{"compound": "VFe14Al", "space_group": "Cmmm", "system": "double counting: fixed, kelvin: 600", "method": "r2SCAN+DMFT at 600 K with a fixed double counting, paramagnetic", "paramagnetic DMFT band gap [eV]": 0.0, "largest screened local moment along one axis from paramagnetic DMFT [Bohr magnetons]": 2.05}
{"compound": "LaRh3Cu2", "space_group": "P6/mmm", "method": "r2SCAN+rVV10", "elongation of the Wulff polyhedron": 1.06, "degree of flatness of the equilibrium particle shape": 1, "⟨γ⟩_Wulff [J/m2]": 2.073, "formation energy ΔEf for a 5 nm crystallite [eV/atom]": -0.078, "equilibrium morphology sphericity": 0.98}
{"compound": "orthorhombic LaNiAg", "space_group": "Pnma", "system": "(0 0 1) surface plane, non-spin-polarized", "method": "r²SCAN", "WF [eV]": 3.65}
{"compound": "orthorhombic HfTi2Ge", "space_group": "Cmcm", "system": "(1 1 1) surface plane", "method": "GGA-PBEsol", "WF [eV]": 3.78}
{"compound": "hexagonal Y3AlN2", "space_group": "P6_3/mmc", "method": "r²SCAN", "theoretical VBM–CBM gap [eV]": 0.00}
{"compound": "monoclinic Ga5P3Te3", "space_group": "Pc", "method": "HSE06", "magnetic moment per atom [μ_B/atom]": 0.00}
{"compound": "monoclinic HgCd2O3", "space_group": "C2/m", "method": "r²SCAN", "theoretical VBM–CBM gap [eV]": 0.53}
{"compound": "cubic Cr3Al", "space_group": "Pm-3n", "system": "non-spin-polarized", "method": "r²SCAN", "crystallographic density Dx [g/cc]": 6.40, "cohesion energy [eV/atom]": 3.39, "electronic density of states at the Fermi level N(EF) [per eV per atom]": 0.685}
{"compound": "orthorhombic Ba5Ga4Se10", "space_group": "Fmm2", "system": "start: r²SCAN", "method": "G0W0@r2SCAN", "lowest direct r2SCAN+G0W0 bandgap [eV]": 3.39, "offset of the smallest direct gap above the band gap in G0W0 starting from r2SCAN [eV]": 0.00}
{"compound": "orthorhombic BaAu2GeSe4", "space_group": "C222_1", "method": "r2SCAN+rVV10", "B0 [GPa]": 35}
{"compound": "hexagonal KZnP", "space_group": "P6_3/mmc", "method": "r²SCAN", "theoretical minimum direct energy gap [eV]": 1.35}
{"compound": "Nb2PtAl3", "space_group": "P63/mmc", "method": "r²SCAN", "magnetic moment per atom [μ_B/atom]": 0.00}
{"compound": "hexagonal Zr5RuSb3", "space_group": "P6_3/mcm", "method": "GGA-PBEsol", "atomic volume [Å³/atom]": 20.7}
{"compound": "Cu2CdGeSeS3", "space_group": "Pmn21", "method": "HSE06", "magnetic moment per atom [μ_B/atom]": 0.00}
{"compound": "Sc16Cu32Ga15N", "space_group": "Im-3m", "method": "GGA-PBEsol", "magnetic moment per atom [μ_B/atom]": 0.00}
{"compound": "chalcopyrite ZnSnAs2", "space_group": "I-42d", "measured": "density 5.53 g/cm³ (chalcopyrite, pycnometric)", "method": "r²SCAN", "crystallographic density Dx [g/cc]": 5.48, "E_compound − E_competing phases [meV per atom]": -93, "cohesion energy [eV/atom]": 2.88}